Simulation summary

r2SCAN+rVV10 with HSE06 band edges predicts that Si(100) on a monoclinic Ga₂O₃(100) substrate has a barrier height for holes going from Si to Ga₂O₃ of 3.35 eV and a barrier height for electrons going from Ga₂O₃ to Si of 0.29 eV. Measurements on the interface of Si with Ga2O3 (amorphous) find a valence band offset of 3.5 eV (Si's edge is the higher, amorphous Ga2O3, by PLD, XPS Kraut method) and a conduction band offset of 0.2 eV (Ga2O3's edge is the higher, amorphous Ga2O3, by PLD, XPS Kraut method).